DFT results

Compound, Case, Functional, Remark, Zn 2p binding energy minus its mean value in the defect-free film (averaged over 9 Zn sites) [eV], Lowest Zn 2p binding energy shift among 9 Zn sites with respect to the Zn average in the defect-free film [eV], XPS binding-energy shift of Zn 2p from the zinc average in the defect-free film (highest value among 9 sites where the probed atom is Zn) [eV]
"InGaZnO4 (amorphous, quench rate = 270 K/ps)", metal with a share of the trapped electrons at an O vacancy holding one H (charge -1; with two electrons trapped on metals), LAK ΔSCF on r²SCAN geometries, "not checked against measurements; a learned potential made the glass; without the cell's charged background, about 0.2 eV higher per unit of positive charge; most sites may ionize in a larger cell; most sites include a lasting rearrangement of the glass; most sites are probably less stable than at charge +1", 0.02, -0.38, 0.51